crystal  symmetry  system  method  remark  result
cleavage of the Fe(OH)2–O bond in gas-phase FeO(OH)2  -  -  CCSD(T)//ωB97X-D3(BJ)  not checked against measurements; some of this molecule's thresholds have a large triples correction  dissociation energy at 0 K 3.02 eV
gas-phase ion-pair formation e⁻ + C5Me5 → C9H12⁺ (SMILES CC1=C(C)C(C)=C(C)[C]1) + CH3⁻ + e⁻  -  parent molecule: pentamethylcyclopentadienyl radical  B2GP-PLYP-D3(BJ)//ωB97X-D3(BJ)  not checked against measurements; a ground state's spin is unsure  minimum energy thermochemically required for the reaction at 0 K 11.54 eV
Ir (111) surface, no adsorbates  -  etch step CCl4(g) → CCl (on 1 Ir) + Cl (on 1 Ir) + 2 Cl (each on 3 Ir) (CCl4 breaking its C-Cl bond), simulation cell with a 1.02 nm² cross-section parallel to the surface  r²SCAN+rVV10  a structure isn't fully relaxed  chlorine-carbon distance in the transition-state geometry, for the bond that breaks 2.50 Å; lower bound for the TS imaginary mode (magnitude) 95 cm⁻¹
Si3N4 on Si(001)  -  interstitial H (charge +1; 8.3 Å into the Si from the interface; nearest its centre are H at 0.0 Å, Si at 1.6 Å and Si at 1.6 Å) in a stack  PBEsol on HSE06 geometries  atoms' shifts narrowly missed their lab check; one small model of the interface  defect-induced initial-state Si 2p core-level shift for one atom 3.8 Å from the defect center 0.29 eV; mean defect-induced chemical shift of the silicon 2p binding energy (initial state, 2 atoms at 4.0 Å from the defect centre) 0.28 eV; mean defect-induced chemical shift of the silicon 2p binding energy (initial state, 2 atoms at 4.1 Å from the defect centre) 0.28 eV
bare m-WO3(001) surface  -  ordered monolayer of the alcohol C4H10O (R-OH → RO* + H*, R = butyl, H* on a surface anion), grafting density 3.69 molecules/nm², 2 per simulation cell  rev-vdW-DF2  this kind of calculation missed its lab check; such tilts were far too large; protons moved, so the layer isn't quite the equation's product  average chain tilt angle with respect to the surface normal 47 deg
tetragonal (P42/nmc) ZrO2 with La on 6.25% of the cation sites and F on 3.12% of the anion sites  -  stress-free, one quasi-random Zr30La2O62F2 cell  LDA  not checked against measurements  one third of the trace of the optical dielectric tensor 5.47
α-Ga2O3  R-3c  interstitial Co  r²SCAN with HSE06 band edges  a lower state may be missing; less sure for a partly filled d or f shell; the host's gap may be too narrow  (+/2+) CTL above the VBM 3.36 eV; (+/2+) CTL below the CBM 1.28 eV
contact between two (110) faces of MoSi2 in the C11b structure separated by 11.3 fluorine atoms per square nanometre  -  stacking from bottom to top, close-packed rows parallel  RPBE  the same calculation in r2SCAN missed its lab check; an idealized interface; the parted faces rebuild; a small or negative work is unsure  smallest work of separation among the possible fracture planes 0.06 J/m^2
ruthenium interstitial in amorphous SiOCN with 11% hydrogen  -  q = 0 e, averaged over the simulation cells  DD-PBE0 on r²SCAN geometries  not checked against measurements; the glass is a bond-switching model; an electronic state is unsure; a lower path may be missing  Em for migration 10 Å away from the lowest-energy site 2.86 eV
decomposition step of surface-bound cyclic CCHCHCHCH to cyclic CCCHCHCH plus adsorbed H on Rh(211)  -  -  optB88-vdW//rev-vdW-DF2  the same calculation in rev-vdW-DF2 missed its lab check  activation barrier relative to the adsorbed reactant 0.90 eV
Co(CO)4 adsorbed on Co/Si-terminated CoSi(100) precovered with 20.5 Co per nm²  -  1.17 nm² cell  rev-vdW-DF2  an adsorbed state may be short-lived; it may split as it lands  shortest Co(adsorbate)–Co(surface) bond length 2.41 Å; minimum adsorbate–surface C–Co distance 1.83 Å; minimum adsorbate–surface O–Co distance 1.95 Å; max. Co-C bond length (adsorbate) 1.98 Å; max. C-O bond length (adsorbate) 1.30 Å
an adatom of Hf on free-standing monolayer 2H-WS2  -  -  dielectric-dependent range-separated hybrid r²SCAN  -  q at EF = E_VBM + Eg/2 1 e; maximum stable charge state 2 e; q_min (stable charge states) -1 e
gas-phase dissociative ionization e⁻ + HfCpF → HfF⁺ + Cp + 2 e⁻  -  -  r²SCAN-D4//ωB97X-D3(BJ)  not checked against measurements  minimum energy thermochemically required for the reaction at 0 K 11.40 eV
vacant O site near the interface of SiO2 on the (001) surface of Si0.75Ge0.25 strained to Si  -  0.2 Å from the interface 2 plane, in Si0.75Ge0.25, coordinated to 2 Si  HSE06  one site in one model; one charge is only metastable; a charge may be bound only by the small cell; this method missed its lab check  +1/0 trap level above the valence band edge of amorphous SiO2 3.38 eV; thermodynamic transition level (+1/0), energy below the conduction band minimum of amorphous SiO2 4.09 eV
amorphous In-Ga-Zn-O (In:Ga:Zn = 1:2:1)  -  O vacancy holding one H (charge 0; as H on metal; the missing O was bonded to 2 Ga and 1 Zn; nearest metals Ga at 1.6 Å, Zn at 2.1 Å, Ga at 2.3 Å, Ga at 3.1 Å and Zn at 3.1 Å)  HSE06 on r²SCAN geometries  not checked against measurements; a learned potential made the glass; this form is never the stable one in HSE06  standard deviation of the complete electron paramagnetic resonance line shape from hyperfine coupling to indium, gallium and hydrogen nuclei 59.9 mT; root-mean-square width of the entire electron spin resonance spectrum arising from indium, gallium and hydrogen hyperfine interactions (neglecting the nucleus that broadens it most) 4.1 mT; participation ratio (PR) of the spin density as a fraction of a roughly 170-atom cell 0.037
H-for-O substitution in the W(110)/a-HfO2/W(110) stack (excess O: 6.2 nm⁻²)  -  1.3 Å from the terminating plane of the electrode at interface 1, local bonding 1 Hf + 2 W, density per area 8.8×10¹³ cm⁻²  PBEsol  one site in one model; only its sign was checked against measurements  ΔΦe, positive for increasing effective work function -0.05 eV